Calculated properties

Within transition-state theory on ωB97M-V//r2SCAN+rVV10, AsH3 adsorbed on Si0.5Ge0.5(100)(2×1) at 1 ML H coverage (one H on each dimer atom) (1.22 nm² cell) (remark: not checked against measurements; one random arrangement of the alloy) is found to have a base-10 logarithm of the rate constant for desorption of the intact molecule in s⁻¹ at 150 °C of 12.1, a base-10 logarithm of the rate constant for desorption of the intact molecule in s⁻¹ at 250 °C of 12.5, a base-10 logarithm of the rate constant for desorption of the intact molecule in s⁻¹ at 350 °C of 12.8 and a base-10 logarithm of the rate constant for desorption of the intact molecule in s⁻¹ at 450 °C of 13.0.
H2 adsorbed on a full inhibitor layer of bis(dimethylamino)dimethylsilane (bound by SiMe2(NMe2)2 + H* → SiC4H12N* + C2H7N; 0.7 per nm²) on model SiOCH: methylated a-SiO2, 2.8 Si-CH3 nm⁻², 1.4 OH nm⁻² (1.45 nm² cell) was studied in transition-state theory on optB88-vdW//r2SCAN+rVV10 (remark: r2SCAN+rVV10 missed its lab check on layers' densities and losses; one patch of a glass that a learned potential made; the slab may have a lower form), where its base-10 logarithm of the rate constant for desorption of the intact molecule in s⁻¹ at 150 °C equals 12.5, its base-10 logarithm of the rate constant for desorption of the intact molecule in s⁻¹ at 250 °C equals 12.5, its base-10 logarithm of the rate constant for desorption of the intact molecule in s⁻¹ at 350 °C equals 12.5 and its base-10 logarithm of the rate constant for desorption of the intact molecule in s⁻¹ at 450 °C equals 12.5.
Within transition-state theory on r2SCAN+rVV10, (tert-butylimido)tris(dimethylamido)tantalum adsorbed on a full inhibitor layer of (dimethylamino)trimethylsilane (bound by SiMe3(NMe2) → SiC5H14N* + ½ H2; 2.0 per nm²) on clean (110) facet of W (1.48 nm² cell) (remark: not checked against measurements; with estimated vibrations) is found to have a base-10 logarithm of the rate constant for desorption of the intact molecule in s⁻¹ at 150 °C of 12.3.
Within transition-state theory on optB88-vdW//r2SCAN+rVV10, (cyclopentadienyl)tris(dimethylamido)hafnium adsorbed on a full inhibitor layer of 2,2,6,6-tetramethyl-3,5-heptanedione (enol) (bound by Hthd + NH2* → C11H19O2* + NH3; 1.7 per nm²) on a-Si3N4 with 4.3 NH2/nm² and 4.3 NH/nm² (1.16 nm² cell) (remark: not checked against measurements; one patch of a glass that a learned potential made; the slab has a lower form; with estimated vibrations) is found to have a base-10 logarithm of the rate constant for desorption of the intact molecule in s⁻¹ at 150 °C of 8.3, a base-10 logarithm of the rate constant for desorption of the intact molecule in s⁻¹ at 250 °C of 10.4 and a base-10 logarithm of the rate constant for desorption of the intact molecule in s⁻¹ at 350 °C of 11.8.
GeH4 adsorbed on H/Si(110) (1 H on each first-layer Si) (1.25 nm² cell) was studied in transition-state theory on ωB97M-V//r2SCAN+rVV10 (remark: not checked against measurements), where its base-10 logarithm of the rate constant for desorption of the intact molecule in s⁻¹ at 150 °C equals 12.6, its base-10 logarithm of the rate constant for desorption of the intact molecule in s⁻¹ at 250 °C equals 12.8, its base-10 logarithm of the rate constant for desorption of the intact molecule in s⁻¹ at 350 °C equals 12.9 and its base-10 logarithm of the rate constant for desorption of the intact molecule in s⁻¹ at 450 °C equals 13.0.
Within transition-state theory on optB88-vdW//r2SCAN+rVV10, GaCl3 adsorbed on a full inhibitor layer of butanethiol (bound by BuSH → C4H9S* + ½ H2; 5.9 per nm²) on clean (110) facet of Mo (1.54 nm² cell) (remark: not checked against measurements; with estimated vibrations) is found to have a base-10 logarithm of the rate constant for desorption of the intact molecule in s⁻¹ at 150 °C of 11.6, a base-10 logarithm of the rate constant for desorption of the intact molecule in s⁻¹ at 250 °C of 12.5 and a base-10 logarithm of the rate constant for desorption of the intact molecule in s⁻¹ at 350 °C of 13.1.
Tetrakis(tert-butoxo)hafnium adsorbed on a full inhibitor layer of acetylacetone (enol) (bound by Hacac → C5H7O2* + ½ H2; 2.7 per nm²), less one molecule per cell, on clean (111) facet of Cu (1.48 nm² cell) was studied in transition-state theory on rev-vdW-DF2//r2SCAN+rVV10 (remark: not checked against measurements; the inhibitors move aside, over an unknown barrier; with estimated vibrations), where its base-10 logarithm of the rate constant for desorption of the intact molecule in s⁻¹ at 150 °C equals 11.5.
Tetrakis(dimethylamido)hafnium adsorbed on a full inhibitor layer of acetic acid (bound by AcOH + OH* → C2H3O2* + H2O; 5.4 per nm²), less one molecule per cell, on amorphous Al2O3 with 7.2 OH per nm² (1.11 nm² cell) was studied in transition-state theory on ωB97M-V//r2SCAN+rVV10 (remark: not checked against measurements; one patch of a glass that a learned potential made; the reference layer relaxed to a lower form; the slab has a lower form; with estimated vibrations), where its base-10 logarithm of the rate constant for desorption of the intact molecule in s⁻¹ at 150 °C equals 10.9.
HfI4 adsorbed on a full inhibitor layer of ethanol (bound by EtOH → C2H5O* + ½ H2; 5.7 per nm²) on clean (0001) facet of Ru (1.57 nm² cell) was studied in transition-state theory on r2SCAN+rVV10 (remark: not checked against measurements; it binds more strongly between the inhibitors; rates may be too high at low temperature; with estimated vibrations), where its base-10 logarithm of the rate constant for desorption of the intact molecule in s⁻¹ at 150 °C equals 12.3.